Computed values

| Formula | Space group | Case | Theory | Computed band gap Eg [eV] |
|---|---|---|---|---|
| BiInCdMg | Pmmm, No. 47 | uniaxial ε_[001] = -2.4%, ε⊥ = 0 | LDA | 0.00 |
| Ga₂ZnRh₃ | P4/mmm, No. 123 | - | v2-sregTM | 0.00 |